Q: What does DFT (r2SCAN) give for AlGe<sub>2</sub>La (P-3m1)?
A: The volume is 23.1 Å³/atom.

Q: What does r2SCAN+U give for Ba<sub>2</sub>NiO<sub>6</sub>Ta (Fm-3m)?
A: The nearest neighbours (Ta–O) is 1.99 Å, the nearest neighbours (Ni–O) is 2.04 Å and the nearest neighbours (Ba–O) is 2.85 Å.

Task: estimate the DFT (r2SCAN) result for Cu<sub>4</sub>Ni<sub>2</sub>Y (I4/mmm).
Answer: volume 13.3 Å³/atom

Q: What does r2SCAN+rVV10 give for GeNdRbS<sub>4</sub> (P2<sub>1</sub>/m) (remark: 4f levels left out)?
A: The theoretical band gap is 2.51 eV.

Q: What does r2SCAN+rVV10 give for CePaRb<sub>2</sub>Se<sub>4</sub> (P2/m)?
A: The nearest neighbours (Pa–Se) is 2.94 Å, the nearest neighbours (Ce–Se) is 3.00 Å and the nearest neighbours (Rb–Se) is 3.40 Å.

Task: estimate the DFT (r2SCAN) result for Au<sub>2</sub>Mg<sub>3</sub>Y<sub>2</sub> (C2/m).
Answer: mean Bader charge (Y) 1.58 e, mean Bader charge (Mg) 1.16 e and mean Bader charge (Au) -3.22 e

Q: What does DFT (r2SCAN) give for AlAuLa (Pnma)?
A: The absorption of a small sphere in water (400 to 700 nm) is 19 μm²/μm³ and the absorption of a small sphere in water (700 to 1350 nm) is 5.9 μm²/μm³.

Q: What does DFT (r2SCAN) give for SrMgAu2In (I-4m2)?
A: The states at the Fermi level is 0.52 per eV per atom.

Task: estimate the r2SCAN+rVV10 result for CsCu<sub>3</sub>K<sub>2</sub>P<sub>2</sub> (R-3m).
Answer: volume 23.9 Å³/atom

Q: What does DFT (r2SCAN) give for CdHo<sub>4</sub>Rh (F-43m)?
A: The mean Bader charge (Ho) is 0.97 e, the mean Bader charge (Rh) is -2.44 e and the mean Bader charge (Cd) is -1.41 e.

Task: estimate the DFT (r2SCAN) result for Hf2RhIrAs2 (Pm).
Answer: mean electron effective mass 0.10 m_e

Task: estimate the DFT (r2SCAN) result for AlAu<sub>4</sub>Sn<sub>5</sub> (C2/m).
Answer: states at the Fermi level 0.36 per eV per atom

Task: estimate the DFT (r2SCAN) result for Cr2RuN (R3m).
Answer: bulk modulus 213 GPa

Q: What does DFT (r2SCAN) give for Pt<sub>2</sub>ScSi<sub>2</sub> (C2/m)?
A: The field gradient Vzz (Sc) is -3.67 ×10²¹ V/m², the field gradient's asymmetry (Sc) is 0.68, the quadrupole coupling size (Sc) is 19.5 MHz, the highest NQR line (Sc) is 3.98 MHz, the field gradient Vzz (Si) is -1.59 ×10²¹ V/m² and the field gradient's asymmetry (Si) is 0.81.

Q: What does r2SCAN+U give for F<sub>9</sub>O<sub>3</sub>V<sub>4</sub> (P1)?
A: The other spins edge below the valence band top is 0.40 eV and the other spins edge above the conduction band bottom is 0.43 eV.

Q: What does hybrid DFT (HSE06) give for Cs<sub>4</sub>GeO<sub>4</sub> (P-1)?
A: The theoretical least direct gap is 3.81 eV and the theoretical band gap with spin-orbit coupling is 3.73 eV.

Task: estimate the DFT (r2SCAN) result for Ca<sub>2</sub>InPt<sub>3</sub>Si<sub>4</sub> (P-4m2).
Answer: volume 18.3 Å³/atom

Task: estimate the DFT (r2SCAN) result for CLa<sub>3</sub>S<sub>2</sub> (C2/c).
Answer: elastic constant (C44) 37.0 GPa, elastic constant (C55) 58.9 GPa, elastic constant (C66) 36.2 GPa, elastic constant (C15) -16.0 GPa, elastic constant (C25) 0.0 GPa and elastic constant (C35) 15.5 GPa

Task: estimate the r2SCAN+rVV10 result for Ru<sub>2</sub>Te<sub>2</sub>Y<sub>5</sub> (Cmce).
Answer: mean Bader charge (Y) 1.55 e, mean Bader charge (Ru) -2.39 e and mean Bader charge (Te) -1.49 e

Q: What does DFT (r2SCAN) give for Cu<sub>4</sub>Ge<sub>4</sub>ScY<sub>2</sub> (Immm)?
A: The electrons per atom (filled shells, Y 4d) is 2.3, the band centre from the Fermi level (filled shells, Y 4d) is -2.87 eV, the electrons per atom (filled shells, Sc 3d) is 1.8, the band centre from the Fermi level (filled shells, Sc 3d) is -1.93 eV, the electrons per atom (filled shells, Cu 3d) is 9.7 and the band centre from the Fermi level (filled shells, Cu 3d) is -3.40 eV.

Task: estimate the r2SCAN+rVV10 shifted to the HSE06 gap result for C24H30N8O6S2 (P-1).
Answer: refractive index at 589 nm (at 18° from b) 1.63, refractive index at 589 nm (at 35° from a) 1.79 and refractive index at 589 nm (at 34° from c) 2.30

Q: What does DFT (r2SCAN) give for InIrLiNb (F-43m)?
A: The r2SCAN gap without the coupling is 0.71 eV.

Task: estimate the DFT (r2SCAN) result for Zr9In2Sn (P4/mmm).
Answer: formation energy -0.33 eV/atom

Q: What does DFT (r2SCAN) give for Ca4PdCu3 (Pmm2)?
A: The plasma frequency is 4.09 eV, the rms Fermi velocity is 6.09 ×10⁵ m/s, the resistivity times mean free path is 18.9 ×10⁻¹⁶ Ω m², the lowest plasma frequency is 2.94 eV, the highest plasma frequency is 5.18 eV and the resistivity times mean free path along best axis is 12.2 ×10⁻¹⁶ Ω m².